Simulation summary

| Formula | Space group | System | Method | Result |
|---|---|---|---|---|
| Pd2ZnIn2 | - | (100) film, around 10 Å in thickness, indices relative to the ordered structure's axes, outermost In exchanged for Mg | PBEsol | ⟨d_NN⟩ 2.611 angstrom; z_max − z_min of the atomic positions 8.830 angstrom; nearest-neighbor distance between a substituted site and the rest of the film 2.707 angstrom |
| V3Ni2 | I4/mmm | (110) surface, 3.5 Å film | r2SCAN | ⟨d_NN⟩ 2.375 angstrom; film thickness measured between the outermost atomic centers 1.686 angstrom; shortest interatomic distance 2.330 angstrom |
| (010)-oriented Ba3Sc2Bi4 surface | C2/m | 9.9-Å-thick slab | HSE06 | ⟨d_NN⟩ 3.032 angstrom; film thickness measured between the outermost atomic centers 8.085 angstrom; shortest interatomic distance 2.741 angstrom |
| CoAl12 | Im-3 | (001) surface, 7.4 Å film | r2SCAN | ⟨d_NN⟩ 2.593 angstrom; film thickness measured between the outermost atomic centers 6.412 angstrom; shortest interatomic distance 2.485 angstrom |
| CTa2 | - | (11-20) film, about 8 Å thick, with Sc for the outermost Ta | PBEsol | ⟨d_NN⟩ 2.109 angstrom; z_max − z_min of the atomic positions 6.331 angstrom; nearest-neighbor distance between a substituted site and the rest of the film 2.086 angstrom |
| SrCaPtAu | - | (110) film, ≈8 Å thick, Au → Ag substitution at the outermost Au sites | PBEsol | ⟨d_NN⟩ 3.018 angstrom; z_max − z_min of the atomic positions 5.511 angstrom; nearest-neighbor distance between a substituted site and the rest of the film 3.061 angstrom |
| (100)-oriented HfRh2Al5 surface | I4/mmm | 6.1-Å-thick slab | r2SCAN | ⟨d_NN⟩ 2.540 angstrom; film thickness measured between the outermost atomic centers 4.147 angstrom; shortest interatomic distance 2.439 angstrom |
| (10-10)-oriented KBiS2 surface | P-3m1 | 3.5-Å-thick slab | r2SCAN | ⟨d_NN⟩ 2.821 angstrom; film thickness measured between the outermost atomic centers 1.519 angstrom; shortest interatomic distance 2.744 angstrom |
| Sr2GdO4 | Pbam | (010) surface, 15.1 Å film | PBEsol | ⟨d_NN⟩ 2.284 angstrom; film thickness measured between the outermost atomic centers 13.75 angstrom; shortest interatomic distance 2.158 angstrom |
| (100)-oriented SrPd2GaSi surface | P4/nmm | 8.6-Å-thick slab | r2SCAN | ⟨d_NN⟩ 2.591 angstrom; film thickness measured between the outermost atomic centers 6.687 angstrom; shortest interatomic distance 2.361 angstrom |
| ScWO4 | Cmmm | (010) surface, 13.9 Å film | r2SCAN | ⟨d_NN⟩ 1.966 angstrom; film thickness measured between the outermost atomic centers 13.12 angstrom; shortest interatomic distance 1.906 angstrom |
| (100)-oriented Ba3Sr surface | C2/m | 6.1-Å-thick slab | r2SCAN | ⟨d_NN⟩ 4.397 angstrom; film thickness measured between the outermost atomic centers 3.955 angstrom; shortest interatomic distance 4.379 angstrom |
| (100)-oriented Hg2SeTe surface | P-4m2 | 6.7-Å-thick slab | r2SCAN | ⟨d_NN⟩ 2.690 angstrom; film thickness measured between the outermost atomic centers 4.999 angstrom; shortest interatomic distance 2.630 angstrom |
| (001)-oriented WRh4Pt4 surface | I4/mmm | 5.8-Å-thick slab | r2SCAN | ⟨d_NN⟩ 2.659 angstrom; film thickness measured between the outermost atomic centers 3.838 angstrom; shortest interatomic distance 2.589 angstrom |
| (101)-oriented Tl2WBr6 surface | I4/m | 17.6-Å-thick slab | r2SCAN | ⟨d_NN⟩ 2.711 angstrom; film thickness measured between the outermost atomic centers 15.13 angstrom; shortest interatomic distance 2.501 angstrom |
| (010)-oriented AuAg5Zn6 surface | Cmmm | 13.1-Å-thick slab | r2SCAN | ⟨d_NN⟩ 2.658 angstrom; film thickness measured between the outermost atomic centers 11.76 angstrom; shortest interatomic distance 2.647 angstrom |
| YScPd | Pnma | (001) surface, 12.5 Å film | r2SCAN | ⟨d_NN⟩ 2.688 angstrom; film thickness measured between the outermost atomic centers 11.29 angstrom; shortest interatomic distance 2.615 angstrom |
| (110)-oriented Ag2CuAl4 surface | Imm2 | 11.3-Å-thick slab | r2SCAN | ⟨d_NN⟩ 2.697 angstrom; film thickness measured between the outermost atomic centers 9.383 angstrom; shortest interatomic distance 2.556 angstrom |
| (110)-oriented ZrRuIrAl surface | F-43m | 6.6-Å-thick slab | r2SCAN | ⟨d_NN⟩ 2.646 angstrom; film thickness measured between the outermost atomic centers 4.588 angstrom; shortest interatomic distance 2.579 angstrom |
| (100)-oriented Ag7Cu2 surface | P-1 | 9.6-Å-thick slab | PBEsol | ⟨d_NN⟩ 2.658 angstrom; film thickness measured between the outermost atomic centers 8.885 angstrom; shortest interatomic distance 2.600 angstrom |
| NbMoS4 | Pmmn | sheet, 1L | r2SCAN+D3(BJ) | ⟨d_NN⟩ 2.421 angstrom; z_max − z_min of the atomic positions 3.111 angstrom; unit-cell edge length a 3.268 angstrom; length of lattice vector b 5.663 angstrom |
| rock-salt GaP | Fm-3m | (001) surface, 12.7 Å film | r2SCAN | ⟨d_NN⟩ 2.508 angstrom; film thickness measured between the outermost atomic centers 10.30 angstrom; shortest interatomic distance 2.474 angstrom |
| BaZnO2 | Pna21 | (010) surface, 11.0 Å film | HSE06 | ⟨d_NN⟩ 2.067 angstrom; film thickness measured between the outermost atomic centers 9.611 angstrom; shortest interatomic distance 1.881 angstrom |
| Pd3In | Pmmn | (100) surface, 9.2 Å film | r2SCAN | ⟨d_NN⟩ 2.776 angstrom; film thickness measured between the outermost atomic centers 6.891 angstrom; shortest interatomic distance 2.767 angstrom |
| (010)-oriented MgV2Se4 surface | C2/m | 5.1-Å-thick slab | PBEsol | ⟨d_NN⟩ 2.410 angstrom; film thickness measured between the outermost atomic centers 4.295 angstrom; shortest interatomic distance 2.304 angstrom |
| (11-20)-oriented Be2Hf surface | P6/mmm | 15.1-Å-thick slab | r2SCAN | ⟨d_NN⟩ 2.332 angstrom; film thickness measured between the outermost atomic centers 13.13 angstrom; shortest interatomic distance 2.157 angstrom |
| (010)-oriented Au2SnBi2 surface | P2_1/m | 6.5-Å-thick slab | r2SCAN | ⟨d_NN⟩ 2.794 angstrom; film thickness measured between the outermost atomic centers 5.259 angstrom; shortest interatomic distance 2.752 angstrom |
| (11-20)-oriented CuGeAsS surface | R3m | 9.6-Å-thick slab | r2SCAN | ⟨d_NN⟩ 2.270 angstrom; film thickness measured between the outermost atomic centers 8.141 angstrom; shortest interatomic distance 2.168 angstrom |
| ThNAt | P4/nmm | sheet, 3 layers | r2SCAN+D3(BJ) | ⟨d_NN⟩ 2.769 angstrom; z_max − z_min of the atomic positions 25.82 angstrom; average spacing between adjacent layers 9.672 angstrom |
| (110)-oriented Rb2Cu2HfTe4 surface | C2/m | 11.9-Å-thick slab | r2SCAN | ⟨d_NN⟩ 2.815 angstrom; film thickness measured between the outermost atomic centers 11.86 angstrom; shortest interatomic distance 2.511 angstrom |
| (010)-oriented TlF3 surface | Pnma | 3.5-Å-thick slab | HSE06 | ⟨d_NN⟩ 2.160 angstrom; film thickness measured between the outermost atomic centers 2.652 angstrom; shortest interatomic distance 2.146 angstrom |
| (100)-oriented LaCN2F surface | Cmcm | 7.7-Å-thick slab | r2SCAN | ⟨d_NN⟩ 1.694 angstrom; film thickness measured between the outermost atomic centers 6.126 angstrom; shortest interatomic distance 1.222 angstrom |